Calculated properties

NH2/NH-terminated amorphous Si3N4 (4.3 NH2/nm², 4.3 NH/nm²), reaction N-[C4H8O]* + HfCp(NMe2)3 → N-Hf(C5H5)(NMe2)2* + [C4H8O]NMe2* (HfCp(NMe2)3 = (cyclopentadienyl)tris(dimethylamido)hafnium) at a full inhibitor layer of butanal (bound by butanal → C4H8O*; 0.9 per nm²), supercell area 1.16 nm², p_gas = 10 Pa | transition-state theory on HSE06-D3(BJ)//r2SCAN+rVV10 (remark: not checked against measurements; a structure isn't fully relaxed; from a constrained structure, not a true saddle; its edge-sharing tetrahedra may be unusually reactive; one patch of a glass that a learned potential made; the final products' energy is unknown; the slab has a lower form; with estimated vibrations) | log10(r_net / s⁻¹) per site at 150 °C, competing reactions neglected: -60.6 | log10(r_net / s⁻¹) per site at 250 °C, competing reactions neglected: -49.8 | log10(r_net / s⁻¹) per site at 350 °C, competing reactions neglected: -42.5
bare Ru(0001), reaction [C4H9S]* + Ru(cymene)(chd) → [C4H9S]Ru(cymene)* + chd (Ru(cymene)(chd) = (1,3-cyclohexadiene)(p-cymene)ruthenium) at a full inhibitor layer of butanethiol (bound by BuSH → C4H9S* + ½ H2; 5.7 per nm²), less one molecule per cell,, 1.57 nm² cell, gas at 10 Pa | transition-state theory on r2SCAN+rVV10 (remark: not checked against measurements; from a constrained structure, not a true saddle; its electronic state is in doubt; the final products' energy is unknown; with estimated vibrations) | log10(r_net / s⁻¹) per site at 150 °C, competing reactions neglected: -50.1 | log10(r_net / s⁻¹) per site at 250 °C, competing reactions neglected: -41.1 | log10(r_net / s⁻¹) per site at 350 °C, competing reactions neglected: -34.9
bare TiN(100) surface, reaction [C5H4N]* + Mo(NtBu)2(NMe2)2 → NMe2* + [C5H4N]Mo(NtBu)2(NMe2)* (Mo(NtBu)2(NMe2)2 = bis(tert-butylimido)bis(dimethylamido)molybdenum) at a full inhibitor layer of pyridine (bound by pyridine → C5H4N* + ½ H2; 4.5 per nm²), less one molecule per cell,, supercell area 1.78 nm², p_gas = 10 Pa | transition-state theory on optB88-vdW//r2SCAN+rVV10 (remark: not checked against measurements; from a constrained structure, not a true saddle; the final products' energy is unknown; with estimated vibrations) | log10(r_net / s⁻¹) per site at 150 °C, competing reactions neglected: -45.0 | log10(r_net / s⁻¹) per site at 250 °C, competing reactions neglected: -37.8 | log10(r_net / s⁻¹) per site at 350 °C, competing reactions neglected: -32.9
amorphous SiO2 surface bearing 4.1 OH groups per nm², reaction [CHO2]* + Mo(CO)6 → [CHO2]Mo(CO)5* + CO at a full inhibitor layer of HCOOH (bound by HCOOH + OH* → CHO2* + H2O; 4.1 per nm²), less one molecule per cell,, supercell area 1.45 nm², p_gas = 10 Pa | transition-state theory on HSE06-D3(BJ)//r2SCAN+rVV10 (remark: not checked against measurements; from a constrained structure, not a true saddle; one patch of a glass that a learned potential made; the slab has a lower form; with estimated vibrations) | log10(r_net / s⁻¹) per site at 150 °C, competing reactions neglected: -8.6 | log10(r_net / s⁻¹) per site at 250 °C, competing reactions neglected: -6.9 | log10(r_net / s⁻¹) per site at 350 °C, competing reactions neglected: -5.7
bare W(110), reaction [CH2O]* + Hf(NEtMe)4 → NEtMe* + [CH2O]Hf(NEtMe)3* (Hf(NEtMe)4 = tetrakis(ethylmethylamido)hafnium) at a full inhibitor layer of trimethoxy(propyl)silane (bound by Si(nPr)(OMe)3 → SiC5H13O2* + CH2O* + ½ H2; 2.0 per nm²), 1.48 nm² cell, gas at 10 Pa | transition-state theory on rev-vdW-DF2//r2SCAN+rVV10 (remark: not checked against measurements; other bonds change too; the product can fall back, so it assumes a further step that takes 1 s; with estimated vibrations) | log10(r_net / s⁻¹) per site at 150 °C, competing reactions neglected: -24.8 | log10(r_net / s⁻¹) per site at 250 °C, competing reactions neglected: -23.1 | log10(r_net / s⁻¹) per site at 350 °C, competing reactions neglected: -22.6
amorphous Al2O3 surface bearing 7.2 OH groups per nm², reaction O-H* + Hf(NMe2)4 → O-Hf(NMe2)3* + HNMe2 (Hf(NMe2)4 = tetrakis(dimethylamido)hafnium) at a full inhibitor layer of acetic acid (bound by AcOH + OH* → C2H3O2* + H2O; 5.4 per nm²), supercell area 1.11 nm², p_gas = 10 Pa | transition-state theory on optB88-vdW//r2SCAN+rVV10 (remark: not checked against measurements; a surface atom is drawn up, over an unknown barrier; one patch of a glass that a learned potential made; the reference layer relaxed to a lower form; the slab has a lower form; with estimated vibrations) | log10(r_net / s⁻¹) per site at 150 °C, competing reactions neglected: -16.8 | log10(r_net / s⁻¹) per site at 250 °C, competing reactions neglected: -14.6 | log10(r_net / s⁻¹) per site at 350 °C, competing reactions neglected: -13.1
amorphous HfO2 surface bearing 6.7 OH groups per nm², reaction O-[C4H12NSi]* + Hf(OtBu)4 → O-Hf(OtBu)3* + [C4H12NSi]OtBu (Hf(OtBu)4 = tetrakis(tert-butoxo)hafnium) at a full inhibitor layer of bis(dimethylamino)dimethylsilane (bound by SiMe2(NMe2)2 + H* → SiC4H12N* + C2H7N; 1.7 per nm²), supercell area 1.19 nm², p_gas = 10 Pa | transition-state theory on r2SCAN+rVV10 (remark: not checked against measurements; crowded by its periodic images; from a constrained structure, not a true saddle; one patch of a glass that a learned potential made; the separated products may be too high; with estimated vibrations) | log10(r_net / s⁻¹) per site at 150 °C, competing reactions neglected: -20.0 | log10(r_net / s⁻¹) per site at 250 °C, competing reactions neglected: -17.0 | log10(r_net / s⁻¹) per site at 350 °C, competing reactions neglected: -14.9
hydroxylated monoclinic ZrO2(-111), with 4.5 bridging OH per nm², reaction [C5H7O2]* + Ru(EtCp)2 → EtCp* + [C5H7O2]Ru(EtCp)* (Ru(EtCp)2 = bis(ethylcyclopentadienyl)ruthenium) at a full inhibitor layer of acetylacetone (enol) (bound by Hacac + OH* → C5H7O2* + H2O; 3.0 per nm²), 1.33 nm² cell, gas at 10 Pa | transition-state theory on optB88-vdW//r2SCAN+rVV10 (remark: not checked against measurements; from a constrained structure, not a true saddle; the final products' energy is unknown; with estimated vibrations) | log10(r_net / s⁻¹) per site at 150 °C, competing reactions neglected: -62.9 | log10(r_net / s⁻¹) per site at 250 °C, competing reactions neglected: -51.2 | log10(r_net / s⁻¹) per site at 350 °C, competing reactions neglected: -43.3
pristine Mo(110), reaction [C6H5N]H* + SiH3(NiPr2) → [C6H5N]SiH3* + HNiPr2 (SiH3(NiPr2) = (diisopropylamino)silane) at a full inhibitor layer of aniline (bound by aniline → C6H6N* + ½ H2; 2.6 per nm²), supercell area 1.54 nm², p_gas = 10 Pa | transition-state theory on rev-vdW-DF2//r2SCAN+rVV10 (remark: not checked against measurements; an unconfirmed saddle; with estimated vibrations) | log10(r_net / s⁻¹) per site at 150 °C, competing reactions neglected: -16.8 | log10(r_net / s⁻¹) per site at 250 °C, competing reactions neglected: -14.0 | log10(r_net / s⁻¹) per site at 350 °C, competing reactions neglected: -11.9